Simulation summary

| Formula | Symmetry | System | Theory | Remark | Result |
|---|---|---|---|---|---|
| trigonal Zr3Ta3Al2C4 (zirconium tantalum aluminum carbide) | P3m1, No. 156 | neutral Al-on-Zr antisite defect (Al_{Zr}) (site 3 of 3), 36-atom supercell | r²SCAN | - | density of states within about 0.4 eV of the Fermi level 0.302 states/eV per atom |
| hexagonal NaIBr2 (11-20) surface | P6_3/mmc, No. 194 | slab thickness = 4.6 Å | r²SCAN | - | computed band gap 2.22 eV |
| tetragonal Ta-Nb compound TaNb2 (001) surface | I4/mmm, No. 139 | slab thickness = 4.9 Å | r²SCAN | - | density of states within about 0.2 eV of the Fermi level 0.889 states/eV per atom |
| full-Heusler FeCo2Ga | - | Ir dopant on a Ga site (Ir_{Ga}), sublattice concentration 1/8 | PET-OMat-S (machine-learned potential) | - | substitution energy 1.36 eV |
| orthorhombic ZnSiO3 (010) surface | Pnc2, No. 30 | slab thickness = 14.4 Å | vdW-DF3-opt2 | - | ionization potential 6.96 eV |
| W2MoAl3N6 | P3m1 | neutral W vacancy (site 1 of 2), 48-atom cell | r2SCAN+rVV10 | doubtful: the cells may differ in a second way, such as a distortion that only some of them made, so their differences needn't come from the stated change | density of states within about 0.4 eV of the Fermi level 0.309 states/eV per atom; spin polarisation near the Fermi level -13.59 %; net spin moment of the cell 1.774 μB; largest spin moment on one atom 0.329 μB |
| Y2IrPt3Al4 | P-4m2 | - | TM | - | density of states within about 0.4 eV of the Fermi level 0.543 states/eV per atom |
| Lu2Ti2O7 | C2/m | neutral O vacancy (3-fold site), 33-atom cell, from the pure elements | SevenNet-l3i5+D3(BJ) (machine-learned potential) | - | formation energy 6.47 eV |
| monoclinic Ta3W3S6SbTe5 | Cm, No. 8 | middle pair | r2SCAN+D3(BJ) | doubtful: the cells may differ in a second way, such as a distortion that only some of them made, so their differences needn't come from the stated change | interaction energy of the pair (negative for attraction) -0.717 eV |
| tetragonal Mo-Rh-Al compound MoRh3Al2 | P4/mmm, No. 123 | - | HSE12s | - | computed band gap 0.00 eV |
| NiAs-type NiPo (10-10) surface | - | slab thickness = 14.4 Å | r²SCAN | - | computed band gap 0.00 eV |
| monoclinic FePTe (001) surface | P2_1/c, No. 14 | slab thickness = 13.7 Å | r²SCAN | - | mean distance to the nearest neighbour 2.294 Å; distance between the film's outermost nuclei 12.43 Å; shortest distance between two atoms 2.107 Å |
| TlF3 | Pnma | (010) surface, 7.1 Å film | GGA-PBEsol | - | electron affinity 7.48 eV |
| rhombohedral Cs-Na-Bi compound CsNa2Bi | R-3m, No. 166 | neutral H interstitial (H_{i}), 32-atom supercell, referenced to the pure elements | GGA-PBEsol | - | formation energy 0.72 eV |
| orthorhombic KCO2H | Cmcm, No. 63 | - | HSE | - | computed band gap 6.22 eV |
| orthorhombic Sc2SbSe (100) surface | Pnma, No. 62 | slab thickness = 16.9 Å | r²SCAN | - | mean distance to the nearest neighbour 2.697 Å; distance between the film's outermost nuclei 16.10 Å; shortest distance between two atoms 2.518 Å |
| tetragonal Ba2CaReO6 | - | Ta dopant on a Re site (Ta_{Re}), sublattice concentration 1/4 | WC | - | density of states within about 0.4 eV of the Fermi level 0.339 states/eV per atom |
| Sr2Au | Pnnm | neutral Sr interstitial, 24-atom cell | r²SCAN | - | largest shift of a host atom 1.030 Å |
| half-Heusler NaCdAs | - | - | PET-OMAD-S (machine-learned potential) | - | bulk modulus 42 GPa |
| Cd3Zn5S5Se3 | P1 | neutral Se vacancy (next to 4 Zn), 32-atom cell, from the pure elements | SOGGA | doubtful: it includes the strain energy of another functional's geometry | formation energy 3.86 eV |
| Sn2Zr3Se8 | C2/m | - | GGA-PBEsol | - | bulk modulus 43 GPa |
| delta-Pd2Al3 | P-3m1, No. 164 | - | PET-MAD-S 1.6 (machine-learned potential) | - | volume 15.9 Å³/atom |
| Y2ScInN | P4/mmm | - | vdW-DF3-opt2 | doubtful: it includes the strain energy of another functional's geometry | energy of mixing from Sc3InN and Y3InN in the Pm-3m structure 20.44 meV/atom |
| orthorhombic Ga2In2B2AsSb5 | Pmm2, No. 25 | - | GGA-PBEsol | - | computed band gap 0.00 eV |